PET-OMat-S (machine-learned potential) predicts that the (10$\bar{1}$1) surface of WTa$_2$ in P$\bar{3}$m1 (film thickness 9.2 Å) has a specific surface energy of 3.11 J/m2.

GAM gives the (110) surface of VNi2Ga in P4/mmm (3.7 Å film) (remark: doubtful: it includes the strain energy of another functional's geometry) a specific surface energy of 2.16 J/m2.

optB88-vdW predicts that the (100) surface of Sn$_2$Rh$_2$Sr in P4/nmm (film thickness 6.8 Å) (remark: doubtful: it includes the strain energy of another functional's geometry) has a specific surface energy of 0.95 J/m2.

r2SCAN meta-GGA gives the (001) surface of ZnBa$_4$O in Cmcm (film thickness 10.7 Å) a specific surface energy of 0.37 J/m2.

DFT (PBEsol) predicts that the (100) surface of Ag$_3$Zr$_2$ in P4/nmm (film thickness 5.2 Å) has a specific surface energy of 1.76 J/m2.

HSE06 hybrid DFT predicts that the (110) surface of VWSn in I4/mmm (8.9 Å film) (remark: doubtful: it includes the strain energy of another functional's geometry) has a specific surface energy of 1.64 J/m2.

DFT (PBEsol) predicts that the (001) surface of Cu$_3$YP$_2$ in C2/m (film thickness 6.3 Å) has a specific surface energy of 1.06 J/m2.

HISS predicts that the (100) surface of CuAgCo$_2$ in I4/mmm (film thickness 5.3 Å) (remark: doubtful: it includes the strain energy of another functional's geometry) has a specific surface energy of 0.94 J/m2.

r2SCAN meta-GGA gives the (010) surface of CuIr$_2$Sr$_2$Si$_3$ in Amm2 (film thickness 10.5 Å) a specific surface energy of 1.31 J/m2.

HSE06 hybrid DFT gives the (11$\bar{2}$0) surface of Zn$_4$S$_3$Te in R3m (film thickness 9.8 Å) a specific surface energy of 0.28 J/m2.

r2SCAN meta-GGA gives the (100) surface of GaNi$_8$Pt$_2$ in C2/m (film thickness 12.3 Å) a specific surface energy of 2.39 J/m2.

HSE06 hybrid DFT predicts that the (11-20) surface of CaZnGe in P63/mmc (4.2 Å film) (remark: doubtful: it includes the strain energy of another functional's geometry) has a specific surface energy of 0.98 J/m2.

DFT (PBEsol) predicts that the (110) surface of Sr4Mg3Zn2 in C2/m (4.3 Å film) has a specific surface energy of 0.63 J/m2.

DFT-LDA gives the (100) surface of Ga4AlSb5 in I-4m2 (8.7 Å film) (remark: doubtful: it includes the strain energy of another functional's geometry) a specific surface energy of 0.66 J/m2.

vdW-DF-C09 gives the (001) surface of CoHfGe in Pnma (film thickness 7.1 Å) (remark: doubtful: it includes the strain energy of another functional's geometry) a specific surface energy of 2.73 J/m2.

DFT (PBEsol) gives the (110) surface of Cu$_5$YLa$_4$ in P4/mmm (film thickness 5.0 Å) a specific surface energy of 0.90 J/m2.